At the PBE level, rock-salt SiC in Fm-3m (remark: doubtful: it includes the strain energy of another functional's geometry) shows an energy relative to the P3m1 phase of 739.6 meV/atom.